Calculated properties

Calculations on a neutral N interstitial in ordered In₀.₂₅Ga₀.₇₅N [#186] (48-atom host supercell, chemical potentials taken from the elemental phases) with PET-OMat-S (machine-learned potential) yield a formation enthalpy of 3.32 eV.